{"compound": "wurtzite cadmium(II) sulfide(10-10) surface", "space_group": "P63mc", "system": "14.3 Å thick layer", "method": "DFT (r2SCAN)", "mean distance to the nearest neighbour [Å]": 2.503, "distance between the film's outermost nuclei [Å]": 12.45, "shortest distance between two atoms [Å]": 2.420}
{"compound": "rhombohedral GeCrTe3", "space_group": "R-3", "system": "2D sheet, 2L", "method": "HSEsol", "ionization potential [eV]": 5.29}
{"compound": "monoclinic ZrTi2SnS8", "space_group": "Pm", "system": "2D sheet, 1 monolayer", "method": "DFT (LDA)", "ionization potential [eV]": 6.24}
{"compound": "trigonal MgZnSe2", "space_group": "P3m1", "method": "MACE-MPA-0 (machine-learned potential)", "formation energy [eV per atom]": -0.98}
{"compound": "NiSi", "space_group": "Pmmn", "system": "(010) surface, 11.4 Å film", "method": "vdW-DF2", "work function [eV]": 4.86, "measured": "NiSi (Pnma): work function 4.82 eV"}
{"compound": "MgAl2H8", "system": "Pb substituting for Al in a sheet, 1 in 8", "method": "hybrid DFT (HSE06)", "remark": "doubtful", "net spin moment of the cell [μB]": 1}
{"compound": "diamond cubic Si", "space_group": "Fd-3m", "system": "(001) surface, 5.4 Å film, hydrogen-capped", "method": "DFT (LDA)", "remark": "doubtful: it includes the strain energy of another functional's geometry", "surface energy relative to the bulk and H2 molecules [J/m²]": 0.332}
{"compound": "orthorhombic Cu2WP2Cl2", "space_group": "Fmm2", "method": "PBE+D3(BJ)", "calculated band gap [eV]": 0.21}